Calculated properties

Crystal; System; Method; Remark; Result
amorphous In-Ga-Zn oxide (In:Ga:Zn = 1:1:4); "Ga atom (bonded to 4 O; 3.60 Å from the defect) at an O vacancy holding one H (charge +1; as H on metal; the missing O was bonded to 2 In and 2 Zn; nearest metals In at 1.9 Å, Zn at 2.0 Å, Zn at 2.2 Å, In at 3.0 Å and Ga at 3.0 Å)"; LAK on r2SCAN geometries; "such values missed their lab check; a learned potential made the glass"; ⁷¹Ga C_Q -26.9 MHz
amorphous-phase In2O3; "O atom (of those within 4 Å) whose 1s level changes most at an O vacancy holding one H (charge -1; with two electrons trapped on metals)"; r2SCAN; "such values missed their lab check; a learned potential made the glass; most sites may ionize in a larger cell; some sites aren't minima in HSE06; some sites include a lasting rearrangement of the glass; most sites are probably less stable than at charge +1"; "¹⁷O C_Q magnitude (mean of 9 sites) 3.34 MHz; minimum absolute nuclear quadrupole coupling constant C_Q of oxygen-17 among 9 sites 1.58 MHz; ¹⁷O NMR quadrupolar coupling magnitude abs(C_Q), highest of 9 sites 4.85 MHz; spread (1 s.d.) in the absolute value of the nuclear quadrupole coupling constant C_Q of ¹⁷O among 9 sites 1.20 MHz; magnitude of the ¹⁷O quadrupole coupling constant C_Q (e²qQ/h), mean of 5 sites bonded to 3 In 3.77 MHz; magnitude of the ¹⁷O quadrupole coupling constant C_Q (e²qQ/h), mean of 4 sites bonded to 4 In 2.81 MHz"